Compound	Case	Method	Remark	Δn_s in the atomic sphere relative to the same atom without the defect
In-Zn-O in the amorphous phase (In:Zn at. ratio 5:1)	In atom (with a share of the trapped electrons; neighbours O at 2.09, 2.12, 2.18 and 2.25 Å; nearest metal In at 2.94 Å; 1.93 Å from the defect) at an O vacancy with one H 2.8 Å away (charge -1; as H on metal; the missing O was bonded to 3 In; the metals nearest to the vacant site are In at 1.5 Å, In at 1.9 Å, In at 2.3 Å, In at 2.8 Å and In at 3.4 Å)	DFT-r2SCAN	a learned potential made the glass; metals trap two of the electrons, and in HSE06 such forms are almost never as stable as charge +1	0.06
amorphous Ga-Zn oxide (Ga:Zn = 2:1)	Ga atom (with a share of the trapped electrons; neighbours O at 1.89, 1.91 and 1.92 Å; nearest metal Ga at 2.55 Å; 1.58 Å from the defect) at an O vacancy holding one H (charge -1; as H on metal; the missing O was bonded to 3 Ga; nearest metals Ga at 1.6 Å, Ga at 1.7 Å, Ga at 2.2 Å, Zn at 3.3 Å and Ga at 3.5 Å)	DFT-r2SCAN	a learned potential made the glass; metals trap two of the electrons	0.09
a-InGaZnO (In:Ga:Zn = 2:1:1)	In atom (with a share of the trapped electrons; neighbours O at 2.14, 2.23, 2.23 and 2.54 Å; nearest metal Ga at 2.80 Å; 1.75 Å from the defect) at an O vacancy with one H 2.1 Å away (charge -1; as H on metal; the missing O was bonded to 2 In and 1 Ga; the metals nearest to the vacant site are Ga at 1.5 Å, In at 1.7 Å, In at 2.3 Å, Ga at 3.8 Å and In at 3.9 Å)	DFT-r2SCAN	a learned potential made the glass; metals trap two of the electrons, and in HSE06 such forms are almost never as stable as charge +1	0.15
amorphous In-Zn oxide (In:Zn = 2:1)	In atom (with a share of the trapped electrons; neighbours O at 2.11, 2.17, 2.20, 2.27 and 2.34 Å; nearest metal In at 2.87 Å; 2.09 Å from the defect) at an O vacancy (charge 0; the missing O was bonded to 3 In; nearest metals In at 1.7 Å, In at 2.1 Å, In at 3.4 Å, In at 3.6 Å and In at 3.8 Å)	DFT-r2SCAN	a learned potential made the glass; it may ionize in a larger cell	0.07
a-InGaZnO (In:Ga:Zn = 1:4:1)	Ga atom (with a share of the trapped electrons; neighbours O at 1.89, 1.94 and 1.95 Å; nearest metal Ga at 2.60 Å; 2.54 Å from the defect) at interstitial H (charge -1; as a hydroxyl; nearest metals Ga at 2.4 Å, Ga at 2.4 Å, Ga at 2.5 Å, In at 2.6 Å and Ga at 2.8 Å)	DFT-r2SCAN	a learned potential made the glass; metals trap two of the electrons, and in HSE06 such forms are almost never as stable as charge +1; includes a lasting rearrangement of the glass	0.07
amorphous InGaZnO4 quenched at 3 K/ps	In atom (with a share of the trapped electrons; neighbours O at 2.07, 2.14, 2.20, 2.28 and 2.43 Å; nearest metal In at 2.85 Å; 1.89 Å from the defect) at an O vacancy with one H 2.9 Å away (charge -1; as H on metal; the missing O was bonded to 3 In; the metals nearest to the vacant site are In at 1.9 Å, In at 1.9 Å, In at 2.0 Å, Zn at 2.9 Å and Ga at 3.5 Å)	DFT-r2SCAN	a learned potential made the glass; metals trap two of the electrons, and in HSE06 such forms are almost never as stable as charge +1; includes a lasting rearrangement of the glass	0.07
a-InGaZnO (In:Ga:Zn = 3:1:1)	In atom (with a share of the trapped electrons; neighbours O at 2.08, 2.14, 2.23 and 2.28 Å; nearest metal In at 2.76 Å; 2.11 Å from the defect) at an O vacancy with one H 3.6 Å away (charge -1; as H on metal; the missing O was bonded to 2 In and 1 Zn; the metals nearest to the vacant site are In at 1.6 Å, In at 2.1 Å, In at 2.2 Å, Zn at 2.6 Å and Zn at 3.1 Å)	DFT-r2SCAN	a learned potential made the glass; it may ionize in a larger cell; metals trap two of the electrons, and in HSE06 such forms are almost never as stable as charge +1	0.12
Ga-Zn-O in the amorphous phase (Ga:Zn at. ratio 5:1)	Ga atom (with a share of the trapped electrons; neighbours O at 1.95, 1.96, 2.00 and 2.05 Å; nearest metal Ga at 2.46 Å; 1.81 Å from the defect) at an O vacancy (charge 0; the missing O was bonded to 3 Ga and 1 Zn; nearest metals Ga at 1.6 Å, Ga at 1.8 Å, Ga at 2.1 Å, Zn at 2.7 Å and Ga at 3.5 Å)	DFT-r2SCAN	a learned potential made the glass	0.08